First-principles data

dielectric-dependent r²SCAN hybrid on r²SCAN geometries gives H substituting for N at a c-type threading screw dislocation (TSD) in GaN in No. 186 (b = [0001], u = [0001], lowest-energy core of those found, linear defect density 1/(10.4 Å)) (remark: the same calculation in r2SCAN missed its lab check in Si) a binding energy to the dislocation (positive = attractive) for a mid-gap Fermi level, charge state +1 at the core and +2 in the bulk of 4.62 eV.